| Formula | Symmetry | System | Method | Remark | Result |
|---|---|---|---|---|---|
| hexagonal ordered W0.5Mo0.5SSe | P-6m2, hexagonal | neutral O interstitial, 36-atom cell, from the pure elements | rVV10 | doubtful: the cells may differ in a second way, such as a distortion that only some of them made, so their differences needn't come from the stated change | energy of formation -0.3 eV |
| FeCo7Pd4 | P3m1 | Zn substituting for Co (site 1 of 7), 14.3% Zn | PBEsol | - | unit-cell parameter a 2.618 Å; c-axis lattice parameter 24.80 Å; avg. dopant–NN distance (12 neighbors) 2.604 Å; change in average atomic volume 1.546 % |
| hexagonal Hf2ZnC | P6_3/mmc, hexagonal | (10-10) surface plane, 14.0 Å film | r²SCAN+SOC | - | DOS near E_F (about ±0.2 eV) 0.567 states/eV per atom |
| tetragonal WCu5PtNi | I4mm, tetragonal | - | MACE-MPA-0 (machine-learned potential) | - | bulk elastic modulus 179 GPa |
| monoclinic Al2B3As3Sb2 | C2, monoclinic | Ge substituting for Al (site 2 of 2), 1 in 10 | PBEsol | doubtful: it relaxed to a cell whose proportions differ from the given one's by over 8% | energy of substitution 1.1 eV |
| tetragonal Cu4Zn5 | I4/mmm, tetragonal | (100) surface plane, 7.9 Å film | PBEsol | - | surface energy per unit area 1.7 J/m2 |
| tetragonal TiMnAl2 | P4/mmm, tetragonal | (110) surface plane, 7.8 Å film | r2SCAN | - | surface energy per unit area 1.7 J/m2 |
| Ba2SrAu6 | P-31m | neutral Ba vacancy, 27-atom cell | mBEEF | doubtful: the average over energy may be far from the value at the Fermi level itself, and can even change the other way | DOS near E_F (about ±0.4 eV) 0.278 states/eV per atom |
| orthorhombic CoSe2 | - | (010) surface plane, 11.4 Å film | BEEF-vdW | - | vacuum work function 5.4 eV |
| ordered W0.5Mo0.5Se0.5Te1.5 | - | S substituting for Te (site 1 of 3) in a sheet, 1 in 18 | HISS+SOC | doubtful | EA 3.9 eV |
| tetragonal WPt5Cu4 | P4/mmm, tetragonal | - | HSE06 | - | DOS near E_F (about ±0.2 eV) 0.409 states/eV per atom |
| tetragonal CaAg2SnS4 | I-42m, tetragonal | (100) surface plane, 6.1 Å film | HSE06 | - | calculated minimum direct band gap 2.609 eV |
| Ag2In | - | (101) thin film, about 8 Å thick ({610} on the underlying cubic axes), with Sn for the outermost In | HISS | - | calculated band gap 0.0 eV |
| orthorhombic TaMo3CN | Imm2, orthorhombic | (100) surface plane, 6.4 Å film | r2SCAN | - | vacuum work function 4.1 eV |
| tetragonal PdCuZnAl | P4mm, tetragonal | (110) surface plane, 6.4 Å film | r2SCAN | doubtful | DOS near E_F (about ±0.2 eV) 0.377 states/eV per atom |
| tetragonal ordered Rb0.5Li0.5Cl | P4/nmm, tetragonal | Br substituting for Cl (4-fold site), 3.12% Br | HSE06 | - | unit-cell parameter a 4.799 Å; c-axis lattice parameter 9.274 Å; avg. dopant–NN distance (4 neighbors) 2.632 Å; change in average atomic volume 0.710 % |
| hexagonal ScZn2 | P6_3/mmc, hexagonal | neutral Sc monovacancy, 36-atom cell | r2SCAN | - | DOS near E_F (about ±0.4 eV) 0.681 states/eV per atom |
| monoclinic Zr2NiCu | P2_1/m, monoclinic | - | PBEsol | - | average volume per atom 17 Å³ per atom |
| triclinic Ga7N2P2As3 | P1, triclinic | neutral P-on-N antisite defect (site 1 of 2), 28-atom cell | rMS-RPBEl | - | calculated max. energy gap near E_F 0.645 eV; calculated highest occupied to lowest unoccupied eigenvalue gap 0.645 eV |
| CsAgS3 | C2/c | - | PBEsol+D3 | - | electron band mass 0.46 m₀ |
| tetragonal TiRh2Al | I4/mmm, tetragonal | - | r²SCAN+rVV10 | - | average volume per atom 14 Å³ per atom |
| orthorhombic La3Ir | Pnma, orthorhombic | (100) surface plane, 3.7 Å film | HSEsol+SOC | - | calculated band gap 0.0 eV |
| RuZn3 | I4/mmm | (100) surface, 7.4 Å film | LDA | - | DOS near E_F (about ±0.2 eV) 0.610 states/eV per atom |
| orthorhombic Ca2VO3 | Immm, orthorhombic | N substituting for O (site 1 of 2), 1 in 24 | PBEsol | - | energy of substitution 3.0 eV |
| orthorhombic FeB4 | - | Ni substituting for Fe, 1 in 8 | r2SCAN | - | energy of substitution 1.1 eV |
| rhombohedral TaNiSi | R-3m, rhombohedral | (11-20) surface plane, 7.7 Å film | LDA | doubtful: it includes the strain energy of another functional's geometry | surface energy per unit area 2.4 J/m2 |
| trigonal ordered MoS1.75Se0.25 | P3m1, trigonal | neutral S monovacancy (site 5 of 7), 36-atom cell, from the pure elements | r²SCAN+D3(BJ) | - | energy of formation 3.3 eV |
| tetragonal Li2MnSnSe4 | I-4, tetragonal | neutral Se monovacancy, 32-atom cell, from the pure elements | r²SCAN+rVV10 | doubtful: it includes the strain energy of another functional's geometry | energy of formation 2.2 eV |
| monoclinic TiSn2S4Te2 | Cm, monoclinic | - | rVV10 | - | E_f -0.6 eV per atom |
| tetragonal Ir3CuZn4 | I4/mmm, tetragonal | (100) surface plane, 10.5 Å film | SG4 | - | vacuum work function 4.9 eV |
| HfWC | P31m | neutral W interstitial, 27-atom cell | r²SCAN+SOC | - | DOS near E_F (about ±0.4 eV) 0.407 states/eV per atom |
| cubic Pd3Ag | Pm-3m, cubic | - | PBEsol | - | DOS near E_F (about ±0.2 eV) 1.030 states/eV per atom |